{"formula": "Mg2TeCl2", "sg": "C2/m", "xc": "HSE06+D3(BJ)", "computed band gap [eV]": 1.99}
{"formula": "BaTeSe2", "sg": "C2/c", "case": "(001)-oriented surface, 3.6 Å film", "xc": "rVV10", "computed band gap [eV]": 1.07}